crystal, symmetry, system, theory, H2O adsorption energy ΔE_ads in the molecular state from r2SCAN [eV]
thiospinel MnCr2S4, -, (111) surface plane, r2SCAN meta-GGA, -1.30
Mn3Ge2, R-3m, (0001) surface plane, r2SCAN meta-GGA, -0.44
Nb5CuSn3, P63/mcm, (10-10) surface plane, r2SCAN meta-GGA, -0.74
Nb7B6C3, Cmmm, (010) surface plane, r2SCAN meta-GGA, -0.80
In5S7, C2/m, (001) surface plane, r2SCAN meta-GGA, -0.65
pyrite-type RhTe2, -, (100) surface plane, r2SCAN meta-GGA, -0.22
stannite-type Cu2HgSnTe4, -, (001) surface plane, r2SCAN meta-GGA, -0.36
Nd2Hg7, P-3m1, (0001) surface plane, r2SCAN meta-GGA, -0.39